According to r2SCAN+rVV10, SiH3(NMe2) adsorbed on Si(111), with one OH on each top Si atom (intact molecule, surface coverage 0.87 nm^-2) (remark: an idealized termination) has a deformation energy of the surface of 0.16 eV, a deformation energy of the adsorbate of 0.03 eV, an interaction term of the adsorption energy, with adsorbate and surface in their deformed geometries of -0.76 eV and a nonlocal vdW term of the adsorption energy of -0.25 eV.